Relaxed structures from a DFT study of these cases:
- the etch step (*Ge)(*Si)(*SiF)SiF + F(g) → (*Ge)(*SiF)SiF2 + *Si• (F• breaking the Si-Si back bond; Ge in place of one of the site's Si neighbours) on Si(100)-(2×1), with one F on each dimer atom
- the etch step F(g) → F (on the site's neighbour Si), with the surface's Si-Si parted (the first reaction of F• near the Si-Si back bond of (*Ge)(*Si)(*SiF)SiF; Ge in place of one of the site's Si neighbours) on Si(100)-(2×1), with one F on each dimer atom

They can include metastable forms, forms that only their symmetry keeps from distorting, and reference structures, such as a clean host or a free molecule. Many lattices were held, and may come from another functional. Learned potentials proposed many of the starting structures, and made any amorphous part.

A slab (9 F, 1 Ge, 16 H and 55 Si atoms, net moment 1 μB), relaxed in r2SCAN+rVV10 with the first 32 atoms held:
81
Lattice="10.8715 0 0 0 10.8715 0 0 0 25" pbc="T T F"
H 0.806 0.806 6.004
H 6.24 0.804 6
H 1.912 1.912 6.004
H 7.35 1.914 6
H 3.523 3.523 6.004
H 8.957 3.522 6
H 4.63 4.63 6.004
H 10.068 4.632 6
H 0.804 6.24 6
H 6.241 6.241 6.004
H 1.914 7.35 6
H 7.348 7.348 6.004
H 3.522 8.957 6
H 8.959 8.959 6.004
H 4.632 10.068 6
H 10.066 10.066 6.004
Si 0 0 6.927
Si 5.436 0 6.927
Si 2.718 2.718 6.927
Si 8.154 2.718 6.927
Si 0 5.436 6.927
Si 5.436 5.436 6.927
Si 2.718 8.154 6.927
Si 8.154 8.154 6.927
Si 4.077 1.359 8.286
Si 9.513 1.359 8.286
Si 1.359 4.077 8.286
Si 6.795 4.077 8.286
Si 4.077 6.795 8.286
Si 9.513 6.795 8.286
Si 1.359 9.513 8.286
Si 6.795 9.513 8.286
Si 8.131 0.022 9.638
Si 5.457 2.705 9.648
Si 10.851 2.741 9.639
Si 8.165 5.417 9.646
Si 2.697 5.454 9.64
Si 0.028 8.132 9.642
Si 5.415 8.175 9.639
Si 2.74 10.843 9.644
Si 1.359 1.357 10.918
Si 4.063 4.085 10.947
Si 6.783 6.81 10.946
Si 9.516 9.516 10.915
Si 6.793 1.362 11.07
Si 9.509 4.08 11.065
Si 1.37 6.79 11.072
Si 4.082 9.5 11.075
Si 10.865 0.008 12.238
Si 2.721 2.695 12.25
Si 8.165 8.165 12.248
Si 5.463 5.408 12.258
Si 10.858 5.452 12.448
Si 8.157 2.72 12.458
Si 2.742 8.126 12.47
Si 5.438 10.866 12.461
Si 9.564 1.294 13.721
Si 4.017 1.399 13.723
Si 6.745 4.132 13.745
Si 9.459 6.862 13.718
Si 6.862 9.455 13.711
Si 1.295 9.57 13.693
Ge 1.407 4.023 13.755
Si 3.799 7.084 14.365
Si 2.214 0.472 14.931
Si 4.952 3.189 14.931
Si 7.665 5.942 14.926
Si 10.379 8.664 14.924
Si 8.657 10.364 14.924
Si 0.49 2.167 14.953
Si 3.244 4.879 15.029
Si 6.003 7.684 14.996
F 2.964 7.898 15.521
F 2.611 0.076 16.429
F 5.354 2.767 16.424
F 8.077 5.551 16.425
F 10.766 8.278 16.428
F 8.265 10.768 16.424
F 0.089 2.546 16.456
F 5.889 8.14 16.533
F 2.817 5.004 16.572

A slab (9 F, 1 Ge, 16 H and 55 Si atoms, net moment 1 μB), relaxed in r2SCAN+rVV10 with the first 32 atoms held:
81
Lattice="10.8715 0 0 0 10.8715 0 0 0 25" pbc="T T F"
H 0.806 0.806 6.004
H 6.24 0.804 6
H 1.912 1.912 6.004
H 7.35 1.914 6
H 3.523 3.523 6.004
H 8.957 3.522 6
H 4.63 4.63 6.004
H 10.068 4.632 6
H 0.804 6.24 6
H 6.241 6.241 6.004
H 1.914 7.35 6
H 7.348 7.348 6.004
H 3.522 8.957 6
H 8.959 8.959 6.004
H 4.632 10.068 6
H 10.066 10.066 6.004
Si 0 0 6.927
Si 5.436 0 6.927
Si 2.718 2.718 6.927
Si 8.154 2.718 6.927
Si 0 5.436 6.927
Si 5.436 5.436 6.927
Si 2.718 8.154 6.927
Si 8.154 8.154 6.927
Si 4.077 1.359 8.286
Si 9.513 1.359 8.286
Si 1.359 4.077 8.286
Si 6.795 4.077 8.286
Si 4.077 6.795 8.286
Si 9.513 6.795 8.286
Si 1.359 9.513 8.286
Si 6.795 9.513 8.286
Si 8.133 0.024 9.643
Si 5.459 2.703 9.64
Si 10.856 2.736 9.641
Si 8.158 5.423 9.639
Si 2.699 5.457 9.643
Si 0.024 8.139 9.638
Si 5.415 8.168 9.647
Si 2.742 10.837 9.648
Si 1.368 1.356 10.925
Si 4.092 4.091 10.926
Si 6.783 6.792 10.947
Si 9.523 9.522 10.921
Si 9.5 4.076 11.045
Si 6.795 1.367 11.068
Si 1.358 6.8 11.063
Si 4.073 9.488 11.088
Si 2.747 2.72 12.231
Si 8.156 8.17 12.239
Si 0.01 0.005 12.26
Si 5.426 5.434 12.294
Si 10.826 5.47 12.418
Si 5.431 0.005 12.451
Si 8.166 2.724 12.459
Si 2.71 8.122 12.503
Si 9.577 1.306 13.729
Si 4.007 1.411 13.712
Ge 1.355 4 13.665
Si 6.76 4.133 13.737
Si 9.441 6.869 13.718
Si 6.868 9.484 13.696
Si 1.298 9.566 13.739
Si 4.131 6.71 13.802
Si 2.216 0.497 14.941
Si 7.648 5.962 14.941
Si 5.964 7.706 14.918
Si 10.359 8.662 14.934
Si 8.655 10.378 14.932
Si 0.5 2.195 14.965
Si 5.047 3.09 14.975
Si 3.808 5.067 15.508
F 2.408 4.974 16.269
F 2.642 0.114 16.438
F 5.61 2.485 16.351
F 8.062 5.582 16.44
F 5.603 8.209 16.395
F 10.751 8.259 16.435
F 8.254 10.766 16.433
F 0.1 2.587 16.463
F 4.793 5.585 16.67

A slab (9 F, 1 Ge, 16 H and 55 Si atoms, net moment 1 μB), relaxed in r2SCAN+rVV10 with the first 32 atoms held:
81
Lattice="10.8715 0 0 0 10.8715 0 0 0 25" pbc="T T F"
H 0.806 0.806 6.004
H 6.24 0.804 6
H 1.912 1.912 6.004
H 7.35 1.914 6
H 3.523 3.523 6.004
H 8.957 3.522 6
H 4.63 4.63 6.004
H 10.068 4.632 6
H 0.804 6.24 6
H 6.241 6.241 6.004
H 1.914 7.35 6
H 7.348 7.348 6.004
H 3.522 8.957 6
H 8.959 8.959 6.004
H 4.632 10.068 6
H 10.066 10.066 6.004
Si 0 0 6.927
Si 5.436 0 6.927
Si 2.718 2.718 6.927
Si 8.154 2.718 6.927
Si 0 5.436 6.927
Si 5.436 5.436 6.927
Si 2.718 8.154 6.927
Si 8.154 8.154 6.927
Si 4.077 1.359 8.286
Si 9.513 1.359 8.286
Si 1.359 4.077 8.286
Si 6.795 4.077 8.286
Si 4.077 6.795 8.286
Si 9.513 6.795 8.286
Si 1.359 9.513 8.286
Si 6.795 9.513 8.286
Si 8.131 0.02 9.642
Si 5.451 2.696 9.639
Si 10.858 2.737 9.648
Si 8.186 5.412 9.643
Si 2.696 5.453 9.643
Si 0.015 8.131 9.638
Si 5.417 8.168 9.64
Si 2.732 10.865 9.639
Si 1.364 1.369 10.948
Si 4.065 4.062 10.928
Si 6.795 6.784 10.922
Si 9.505 9.504 10.924
Si 4.074 9.519 11.045
Si 6.787 1.358 11.067
Si 9.533 4.081 11.083
Si 1.355 6.796 11.064
Si 5.418 5.424 12.239
Si 10.864 10.863 12.244
Si 2.729 2.72 12.291
Si 8.14 8.148 12.254
Si 8.148 2.724 12.449
Si 2.704 8.174 12.431
Si 0.009 5.46 12.489
Si 5.429 10.855 12.454
Si 4.168 6.8 13.63
Si 9.538 1.278 13.695
Si 4.018 1.382 13.734
Si 6.732 4.145 13.706
Si 9.439 6.858 13.734
Si 6.834 9.441 13.727
Si 1.29 9.563 13.72
Ge 1.436 4.043 13.839
Si 2.195 0.482 14.947
Si 7.63 5.942 14.932
Si 5.91 7.643 14.937
Si 10.355 8.662 14.929
Si 8.636 10.364 14.922
Si 0.437 2.149 14.95
Si 5.078 3.081 14.979
Si 3.131 4.349 15.551
F 5.712 2.497 16.334
F 3.257 5.743 16.314
F 2.596 0.066 16.44
F 10.813 2.484 16.435
F 8.023 5.532 16.431
F 5.513 8.042 16.435
F 10.745 8.276 16.435
F 8.256 10.768 16.425
F 2.577 3.367 16.696
